When the gas-phase reaction SiI₂(OCH₃)₂ + HI → SiI₃OCH₃ + CH₃OH is calculated with transition-state theory with Eckart tunneling on PBE0-D3(BJ)//ωB97X-D3(BJ) (remark: the same calculation in ωB97M-V missed its lab check on rates), the log10 of the rate constant in cm³ molecule⁻¹ s⁻¹ (100 °C, high-pressure limit) is -24.9, the log10 of the rate constant in cm³ molecule⁻¹ s⁻¹ (200 °C, high-pressure limit) is -22.6, the log10 of the rate constant in cm³ molecule⁻¹ s⁻¹ (300 °C, high-pressure limit) is -21.1 and the log10 of the rate constant in cm³ molecule⁻¹ s⁻¹ (400 °C, high-pressure limit) is -20.0.

When the gas-phase protolysis TaH3Cp2 + HCl → TaH3CpCl + CpH is calculated with transition-state theory with Eckart tunneling on r²SCAN-D4//ωB97X-D3(BJ) (remark: the same calculation in ωB97M-V missed its lab check on rates), the log10 of the rate constant in cm³ molecule⁻¹ s⁻¹ (100 °C, high-pressure limit) is -34.2, the log10 of the rate constant in cm³ molecule⁻¹ s⁻¹ (200 °C, high-pressure limit) is -29.7, the log10 of the rate constant in cm³ molecule⁻¹ s⁻¹ (300 °C, high-pressure limit) is -26.7 and the log10 of the rate constant in cm³ molecule⁻¹ s⁻¹ (400 °C, high-pressure limit) is -24.6.

When the gas-phase ligand-exchange reaction SiH₂I₂ + TiCl₄ → SiHClI₂ + TiHCl₃ is calculated with transition-state theory with Eckart tunneling on CCSD(T)//ωB97X-D3(BJ) (remark: not checked against measurements; part of the path wasn't followed, so the barrier may be higher; its basis overbinds saddles with such heavy atoms, so the barrier is probably too low), the log10 of the rate constant in cm³ molecule⁻¹ s⁻¹ (100 °C, high-pressure limit) is -30.0, the log10 of the rate constant in cm³ molecule⁻¹ s⁻¹ (200 °C, high-pressure limit) is -26.8, the log10 of the rate constant in cm³ molecule⁻¹ s⁻¹ (300 °C, high-pressure limit) is -24.8 and the log10 of the rate constant in cm³ molecule⁻¹ s⁻¹ (400 °C, high-pressure limit) is -23.3.

We ran transition-state theory with Eckart tunneling on PW6B95-D3(BJ)//ωB97X-D3(BJ) on the gas-phase abstraction Mo(PhEt)2 + CH3 → Mo(cyclo[C(CHCH3)CHCHCHCHCH])(PhEt) + CH4 (PhEt: ethylbenzene) (remark: not checked against measurements) and found that its log10 of the rate constant in cm³ molecule⁻¹ s⁻¹ (100 °C, high-pressure limit) is -16.8, its log10 of the rate constant in cm³ molecule⁻¹ s⁻¹ (200 °C, high-pressure limit) is -16.1, its log10 of the rate constant in cm³ molecule⁻¹ s⁻¹ (300 °C, high-pressure limit) is -15.5 and its log10 of the rate constant in cm³ molecule⁻¹ s⁻¹ (400 °C, high-pressure limit) is -15.1.

When the gas-phase reaction Ta(CH₃)₃Cl₂ + N₂H₄ → Ta(NH₂NH)(CH₃)₂Cl₂ + CH₄ is calculated with transition-state theory with Eckart tunneling on CCSD(T)//ωB97X-D3(BJ) (remark: the same calculation in ωB97M-V missed its lab check on rates; its basis overbinds saddles with such heavy atoms, so the barrier is probably too low), the log10 of the rate constant in cm³ molecule⁻¹ s⁻¹ (100 °C, high-pressure limit) is -17.6, the log10 of the rate constant in cm³ molecule⁻¹ s⁻¹ (200 °C, high-pressure limit) is -17.3, the log10 of the rate constant in cm³ molecule⁻¹ s⁻¹ (300 °C, high-pressure limit) is -16.9 and the log10 of the rate constant in cm³ molecule⁻¹ s⁻¹ (400 °C, high-pressure limit) is -16.7.

We ran transition-state theory with Eckart tunneling on CCSD(T)//ωB97X-D3(BJ) on the gas-phase oxidative addition of H₂S to Rh(CH₂CHCH₂)(CO) to form RhH(CH₂CHCH₂)(SH)(CO) (remark: the same calculation in ωB97M-V missed its lab check on rates; in ωB97M-V at 300 °C it's limited by collisions, so only an upper bound; part of the path wasn't followed, so the barrier may be higher; overstated, as the saddle lies below the reactants; may be far slower at low pressure; its basis overbinds saddles with such heavy atoms, so the barrier is probably too low) and found that its log10 of the rate constant in cm³ molecule⁻¹ s⁻¹ (100 °C, high-pressure limit) is -9.4, its log10 of the rate constant in cm³ molecule⁻¹ s⁻¹ (200 °C, high-pressure limit) is -9.3, its log10 of the rate constant in cm³ molecule⁻¹ s⁻¹ (300 °C, high-pressure limit) is -9.3 and its log10 of the rate constant in cm³ molecule⁻¹ s⁻¹ (400 °C, high-pressure limit) is -9.3.

When the gas-phase protolysis Ta(CH3)2Cl2F + HF → Ta(CH3)Cl2F2 + CH4 is calculated with transition-state theory with Eckart tunneling on CCSD(T)//ωB97X-D3(BJ) (remark: the same calculation in ωB97M-V missed its lab check on rates; its basis overbinds saddles with such heavy atoms, so the barrier is probably too low), the log10 of the rate constant in cm³ molecule⁻¹ s⁻¹ (100 °C, high-pressure limit) is -16.3, the log10 of the rate constant in cm³ molecule⁻¹ s⁻¹ (200 °C, high-pressure limit) is -15.7, the log10 of the rate constant in cm³ molecule⁻¹ s⁻¹ (300 °C, high-pressure limit) is -15.2 and the log10 of the rate constant in cm³ molecule⁻¹ s⁻¹ (400 °C, high-pressure limit) is -14.9.

When the gas-phase oxidative addition WCp2 + CH3OH → WH(CH3O)Cp2 is calculated with transition-state theory with Eckart tunneling on r²SCAN-D4//ωB97X-D3(BJ) (remark: the same calculation in ωB97M-V missed its lab check on rates; needs a change of spin, so may be far slower; another path, which needs no crossing of spins, may set the rate; may be far slower at low pressure; strong spin-orbit coupling is left out), the log10 of the rate constant in cm³ molecule⁻¹ s⁻¹ (100 °C, singlet path, high-pressure limit) is -15.9, the log10 of the rate constant in cm³ molecule⁻¹ s⁻¹ (200 °C, singlet path, high-pressure limit) is -15.7, the log10 of the rate constant in cm³ molecule⁻¹ s⁻¹ (300 °C, singlet path, high-pressure limit) is -15.5 and the log10 of the rate constant in cm³ molecule⁻¹ s⁻¹ (400 °C, singlet path, high-pressure limit) is -15.3.